Calculated properties

compound	symmetry	theory	remark	largest atomic spin magnetic moment [μ_B]
RuVO3	#148	DFT-HSE06	doubtful	1.810